Calculated properties

DD-r²SCANH gives Sb substituting for Ti in LiNbO3-type MgTiO3 (R3c) (1 in 8) (remark: doubtful: a hybrid seldom loses a moment, so this one has probably kept a false state from its start) a calculated HOMO-LUMO energy gap ΔE<sub>HL</sub> of 0.000 eV, a net μ<sub>spin</sub> per cell of 0.000 μ_B and a max. atomic spin moment m<sub>s</sub> of 0.000 μ_B.
DFT (PBEsol) predicts that a (100) film of BaAu2InSn (about 9 Å thick, with Ag for the outermost Au) has a mean NN distance of 2.929 Å, a separation of the outermost nuclei along the surface normal of 7.207 Å and a nearest-neighbour distance from a substitution site to the rest of the slab of 2.756 Å.
hybrid DFT (HSE06) gives the neutral point defect Sb<sub>i</sub> in rhombohedral Pd<sub>3</sub>NiSb<sub>8</sub> (R-3) (24-atom supercell, referenced to the pure elements) (remark: doubtful: it includes the strain energy of another functional's geometry) a formation energy of 2.18 eV.
hybrid DFT (HSE06) predicts that Cu2HgSnSeS3 (Cm) (remark: doubtful: it includes the strain energy of another functional's geometry) has an excess enthalpy over a mechanical mixture of I-42m Cu<sub>2</sub>HgSnSe<sub>4</sub> and I-42m Cu<sub>2</sub>HgSnS<sub>4</sub> of 3.294 meV atom⁻¹.
DFT (LDA) gives the (100) tetragonal BaPdCuSb<sub>2</sub> surface (P4/nmm) (7.0 Å slab) a D(E) averaged from about 0.2 eV below to about 0.2 eV above E<sub>F</sub> of 0.769 states/eV per atom.
DFT (PBEsol) predicts that the point defect Nb<sub>Co</sub> in Heusler TaCo<sub>2</sub>Al (1 of 16 replaced) has a ΔE<sub>sub</sub> of 1.92 eV.
DFT (r2SCAN) gives orthorhombic Ti<sub>2</sub>TaRu<sub>3</sub> (Cmmm) a lattice parameter a of 4.389 Å, a cell parameter along the b axis of 13.13 Å, a cell length c of 3.104 Å, a calculated density of 10.77 g/cm^3, a mean NN distance of 2.666 Å and a separation of the closest pair of atoms of 2.654 Å.
hybrid DFT (HSE06) gives the (010) surface of Ga3Al2P2Sb3 (Cm) (8.3 Å film) a calculated E<sub>gap</sub> of 1.49 eV.
DFT (r2SCAN) gives the point defect W<sub>Cr</sub> (12-fold site) in cubic Cr<sub>23</sub>C<sub>6</sub> (Fm-3m) (1 of 23 replaced) a lattice parameter a of 10.53 Å, an average distance from the dopant site to its 12 nearest neighbors of 2.582 Å and a relative change in mean atomic volume of 1.530 %.
r²SCAN+rVV10 predicts that the (10-10) hexagonal Y<sub>2</sub>RhGa<sub>3</sub> surface (P6<sub>3</sub>/mmc) (14.2 Å slab) has a calculated E<sub>gap</sub> of 0.00 eV.
DFT (PBEsol) predicts that the (001) surface of AuO (C2/c) (10.2 Å film) has a surface energy per unit area of 1.06 J/m2.
hybrid DFT (HSE06) predicts that the (010) surface of RbAu2AsS4 (I222) (11.8 Å film) has a conduction band minimum below the vacuum level of 3.59 eV.
HSEsol gives the (110) tetragonal MgSc<sub>2</sub>Zn surface (P4mm) (6.6 Å slab) a work function of 3.19 eV.
DFT (LDA) predicts that the (10-10) surface of FeCo5 (P-62m) (3.7 Å film) has a net spin moment of 1.91 μB per atom.
DFT (r2SCAN) predicts that the (110) tetragonal niobium(III) nitride surface (I4<sub>1</sub>md) (6.1 Å slab) has a calculated smallest valence-to-conduction band gap at the same k-point of 0.423 eV.
hybrid DFT (HSE06) predicts that the point defect Cd<sub>Tl</sub> in trigonal Tl<sub>2</sub>ZrF<sub>6</sub> (P-3m1) (1 of 6 replaced) has a calculated widest gap in the density of states around E<sub>F</sub> of 3.010 eV, a calculated HOMO-LUMO energy gap ΔE<sub>HL</sub> of 1.800 eV, a net μ<sub>spin</sub> per cell of 1 μ_B and a max. atomic spin moment m<sub>s</sub> of 0.386 μ_B.
HISS predicts that the (100) tetragonal Nb<sub>4</sub>W<sub>5</sub> surface (I4/mmm) (9.6 Å slab) has a calculated E<sub>gap</sub> of 0.00 eV.
SevenNet-l3i5 (machine-learned potential) gives the point defect Al<sub>Mg</sub> (site 3 of 3) in tetragonal Mg<sub>5</sub>Pd<sub>4</sub>Sn (P4/mmm) (1 of 20 replaced) a ΔE<sub>sub</sub> of 0.06 eV.
DFT (r2SCAN) predicts that the (11-20) rhombohedral KTlO<sub>2</sub> surface (R-3m) (6.9 Å slab) has an ionization potential (IP) of 4.88 eV.
hybrid DFT (HSE06) predicts that the neutral point defect V<sub>N</sub> (site 5 of 5) in monoclinic GaAl<sub>5</sub>N<sub>5</sub>P (Cm) (36-atom supercell, referenced to the pure elements) (remark: doubtful: it includes the strain energy of another functional's geometry) has a formation energy of 5.14 eV.
hybrid DFT (HSE06) predicts that the point defect Ga<sub>Ge</sub> (site 1 of 2) in tetragonal Ge<sub>3</sub>Si<sub>5</sub> (I-42m) (1 of 12 replaced) has a calculated widest gap in the density of states around E<sub>F</sub> of 0.873 eV and a calculated HOMO-LUMO energy gap ΔE<sub>HL</sub> of 0.000 eV.
DFT (r2SCAN) gives the (001) surface of PdNi2Sn4 (C2/m) (15.2 Å film) a surface energy per unit area of 1.04 J/m2.
r²SCAN+D4 gives Br substituting for Te (site 4 of 4) in Ga8Te4SeS3 (Pm) (1 in 8) (remark: doubtful) a calculated widest gap in the density of states around E<sub>F</sub> of 0.792 eV.
DFT (r2SCAN) predicts that orthorhombic CaAg<sub>4</sub>P<sub>2</sub> (Cmmm) has a D(E) averaged from about 0.4 eV below to about 0.4 eV above E<sub>F</sub> of 0.244 states/eV per atom.
DFT (r2SCAN) gives the point defect Fe<sub>Co</sub> in monoclinic LaCoN<sub>3</sub> (C2/m) (8.33% Fe doping) (remark: doubtful) a lattice parameter a of 10.72 Å, a cell parameter along the b axis of 4.041 Å, a cell length c of 7.452 Å, an average distance from the dopant site to its 3 nearest neighbors of 1.795 Å and a relative change in mean atomic volume of 0.136 %.
DFT (PBEsol) gives monoclinic MnRu<sub>3</sub>Ir<sub>2</sub> (P2/m) a net spin moment of 0.21 μB per atom.
PBE0 predicts that the point defect Au<sub>Mg</sub> in tetragonal SrMg<sub>2</sub>H<sub>6</sub> (P4/mmm) (1 of 8 replaced) (remark: doubtful: the run may have ended in a false, metastable or unconverged electronic or spin state) has a calculated widest gap in the density of states around E<sub>F</sub> of 0.685 eV, a calculated HOMO-LUMO energy gap ΔE<sub>HL</sub> of 0.000 eV, a net μ<sub>spin</sub> per cell of 0.500 μ_B and a max. atomic spin moment m<sub>s</sub> of 0.142 μ_B.
hybrid DFT (HSE06) gives a (100) film of CuGa2AsTe2 (about 10 Å thick (on the ordered crystal's own axes)) a calculated E<sub>gap</sub> of 0.41 eV.
MS1 predicts that the (101) surface of Ir3Ga2Al (P4/mmm) (8.6 Å film) (remark: doubtful: it includes the strain energy of another functional's geometry) has a surface energy per unit area of 2.33 J/m2.
HISS gives the (110) tetragonal NbRhAu surface (I4mm) (7.1 Å slab) a calculated E<sub>gap</sub> of 0.00 eV.
hybrid DFT (HSE06) gives the point defect Hf<sub>Ti</sub> in tetragonal TiW<sub>7</sub> (P4/mmm) (1 of 4 replaced) a D(E) averaged from about 0.4 eV below to about 0.4 eV above E<sub>F</sub> of 0.342 states/eV per atom.
DFT (r2SCAN) gives the (110) cubic MgTiZn<sub>2</sub> surface (Fm-3m) (4.5 Å slab) a D(E) averaged from about 0.2 eV below to about 0.2 eV above E<sub>F</sub> of 0.935 states/eV per atom.